{"compound": "Ti₄ON₃", "space_group": "Pm3̄m, No. 221", "method": "r2SCAN", "formation energy [eV per atom]": -2.10}
{"compound": "NaPt₂Se₃", "space_group": "P6₃mc, No. 186", "method": "r2SCAN+rVV10", "formation energy [eV per atom]": -0.65}
{"compound": "CaO₃", "space_group": "Aea2, No. 41", "method": "r2SCAN+U+rVV10", "formation energy [eV per atom]": -1.64}
{"compound": "SrZn₂O₃", "space_group": "Immm, No. 71", "method": "HSE06", "formation energy [eV per atom]": -1.90}
{"compound": "PdSe", "space_group": "P4₂/m, No. 84", "method": "r2SCAN", "formation energy [eV per atom]": -0.39}
{"compound": "ordered ZnSe₀.₅S₀.₅", "space_group": "P4̄m2, No. 115", "method": "r2SCAN+rVV10", "formation energy [eV per atom]": -0.89}
{"compound": "Ta₂ZnGa₂Al₃", "space_group": "P4̄m2, No. 115", "method": "r2SCAN", "formation energy [eV per atom]": -0.29}
{"compound": "BeTe", "space_group": "F-43m", "method": "HSE06", "formation energy [eV per atom]": -0.50}
{"compound": "TcCo₂Ga₄", "space_group": "P4/mmm, No. 123", "method": "r2SCAN", "formation energy [eV per atom]": -0.18}
{"compound": "Sc₂In₃", "space_group": "P4/m, No. 83", "method": "r2SCAN", "formation energy [eV per atom]": -0.48}
{"compound": "Pb₂TeO₅", "space_group": "C2/c, No. 15", "method": "HSE06", "formation energy [eV per atom]": -1.07}
{"compound": "Ta4Nb2C5", "space_group": "C2/m", "method": "r2SCAN", "formation energy [eV per atom]": -0.71}
{"compound": "CuGaO3", "space_group": "R-3", "method": "r2SCAN+U", "formation energy [eV per atom]": -1.30}
{"compound": "Sr₂Bi₂O₂S₃", "space_group": "C2/m, No. 12", "method": "r2SCAN+rVV10", "formation energy [eV per atom]": -1.75}
{"compound": "La₄Ir", "space_group": "I4₁/amd, No. 141", "method": "optB86b-vdW", "formation energy [eV per atom]": -0.34}
{"compound": "Sr₆YGa(BO₃)₆", "space_group": "R3̄, No. 148", "method": "r2SCAN", "formation energy [eV per atom]": -3.05}
{"compound": "Nb6Ni16Si7", "space_group": "Fm-3m", "method": "r2SCAN", "formation energy [eV per atom]": -0.62}
{"compound": "FeCo5Ga4", "space_group": "P4/mmm", "method": "r2SCAN", "formation energy [eV per atom]": -0.20}
{"compound": "MgFeTi(PO4)3", "space_group": "R3c", "method": "r2SCAN+U", "formation energy [eV per atom]": -2.65}
{"compound": "CoNb₂O₆", "space_group": "P4₂/mnm, No. 136", "method": "r2SCAN", "formation energy [eV per atom]": -2.52}
{"compound": "La₂PbSi₂", "space_group": "Cmmm, No. 65", "method": "r2SCAN+rVV10", "formation energy [eV per atom]": -0.79}
{"compound": "Sc2Zr3N4", "space_group": "C2/m", "method": "r2SCAN", "formation energy [eV per atom]": -1.83}
{"compound": "Ta6Co7", "space_group": "R-3m", "method": "r2SCAN", "formation energy [eV per atom]": -0.14}
{"compound": "SrTi₂Nb₂O₆", "space_group": "P4/mmm, No. 123", "method": "r2SCAN", "formation energy [eV per atom]": -2.87}